Calculated properties

Ta<sub>2</sub>RuN<sub>3</sub> in P-62m, no. 189, (10-10) facet, 17.7-Å-thick slab; r2SCAN+SOC; E<sub>surf</sub> 3.2 J/m^2
orthorhombic CuGeO3 in Pmma; rMS-RPBEl (remark: not the ground state); total magnetic moment per atom 0.0 μB/atom
La2Sn5 in P2/m, neutral N interstitial, 28-atom cell, La-rich; HSE (remark: doubtful: it includes the strain energy of another functional's geometry); energy of formation 0.3 eV
Ba4PBiO in I4mm, (100) surface, 10.2 Å film; r²SCAN; calculated smallest direct gap 0.616 eV
Pt<sub>3</sub>Ni<sub>4</sub> in R3m, no. 160; PET-OMat-S (machine-learned potential); G<sub>H</sub> 83.77 GPa; modulus of elasticity (Hill average) 222.4 GPa; C11 362.1 GPa; C12 163.8 GPa; C13 137.7 GPa; C33 337.8 GPa
Pr<sub>2</sub>Fe<sub>2</sub>O<sub>3</sub>Se<sub>2</sub> in I4/mmm, no. 139; HSE (remark: doubtful); calculated E<sub>g</sub> 1.1 eV
RuNi2Cu2Al5 in P4/mmm, (110) surface, 4.2 Å film; HSE; near-Fermi-level density of states (DOS, window half-width ≈ 0.2 eV) 0.402 states/eV per atom
Cu<sub>2</sub>HgGeSSe<sub>3</sub> in Cm, no. 8, Pt<sub>Cu</sub> center, 1 out of 8; optB88-vdW (remark: doubtful: it includes the strain energy of another functional's geometry); substitution energy 1.3 eV
Ir<sub>2</sub>RhCo<sub>3</sub> in P3m1, no. 156, (11-20) facet, 6.6-Å-thick slab; vdW-DF-C09; E<sub>vac</sub> − E<sub>F</sub> 4.5 eV
La<sub>2</sub>PtSi<sub>2</sub> in C2/m, no. 12, (010) facet, 6.4-Å-thick slab; HSE; E<sub>vac</sub> − E<sub>F</sub> 3.4 eV
RuNbO<sub>4</sub> in P-42<sub>1</sub>m, no. 113; SG4; V/N 11 Å³/atom
Sc2GeSe in R-3m; HSE; calculated E<sub>g</sub> 0.0 eV
La4SnSbSe2 in P2/m, neutral Sn vacancy, 32-atom cell; r²SCAN; mean outward displacement of first-shell atoms from the defect site 0.043 Å; largest displacement of a host atom 0.057 Å
Cs<sub>2</sub>VF<sub>4</sub> in I4/mmm, no. 139, (100) facet, 4.2-Å-thick slab; HSE03 (remark: not the ground state); calculated E<sub>g</sub> 1.7 eV
LaCrP<sub>2</sub>O<sub>8</sub> in P-3, no. 147; HSE; calculated largest energy gap near the Fermi level 5.323 eV; calculated energy separation between the highest filled and lowest empty states 5.323 eV; largest atomic spin magnetic moment 2.585 Bohr magnetons
Cu10In5B5Se18Br2 in P1, far pair; HSE; calculated largest energy gap near the Fermi level 1.270 eV; calculated energy separation between the highest filled and lowest empty states 1.270 eV
Al<sub>2</sub>Te<sub>5</sub> in C2/m, no. 12, In<sub>Al</sub> center, 1 out of 10; r2SCAN+D3(BJ); a 13.72 Å; unit-cell parameter b 4.178 Å; unit cell dimension c 9.969 Å; average nearest-neighbor distance at the 4-coordinate dopant site 2.819 Å; relative change in mean atomic volume 0.806 %
CoNiCu in P4/nmm, no. 129, (100) facet, 4.9-Å-thick slab; SCAN+rVV10; near-Fermi-level density of states (DOS, window half-width ≈ 0.2 eV) 0.695 states/eV per atom; spin polarisation in the vicinity of the Fermi level -51.89 %; largest atomic spin magnetic moment 1.996 Bohr magnetons
Zr<sub>3</sub>PAs in Cmcm, no. 63; r²SCAN; near-Fermi-level density of states (DOS, window half-width ≈ 0.4 eV) 0.557 states/eV per atom
Y6Ge2Se3S in P-1, neutral Ge vacancy, 36-atom cell, from the pure elements; r²SCAN; energy of formation 3.0 eV
brownmillerite Sr<sub>2</sub>In<sub>2</sub>O<sub>5</sub>, Al<sub>In</sub> center (6-fold site), 1 out of 8; r²SCAN; substitution energy -3.4 eV
Bi3AsS6 in Cmc21, Sb substituting for Bi (site 1 of 2), 16.7% Sb; GGA-PBEsol (remark: doubtful: the cells may differ in a second way, such as a distortion that only some of them made, so their differences needn't come from the stated change); calculated largest energy gap near the Fermi level 1.165 eV; calculated energy separation between the highest filled and lowest empty states 1.165 eV
Y<sub>4</sub>SiAs<sub>2</sub>Se in I-4m2, no. 119, Sb<sub>As</sub> center (site 2 of 2), 1 out of 8; HSE; near-Fermi-level density of states (DOS, window half-width ≈ 0.4 eV) 0.121 states/eV per atom
Ba<sub>2</sub>AuCu in R3m, no. 160, (11-20) facet, 11.4-Å-thick slab; r2SCAN+D4; E<sub>vac</sub> − E<sub>F</sub> 2.5 eV